DFT results

Crystal	Space group	Method	Remark	Structural energy difference relative to the P3221 form [meV atom⁻¹]
beta-HgS	F-43m	DFT-LDA	doubtful: it includes the strain energy of another functional's geometry	-13.88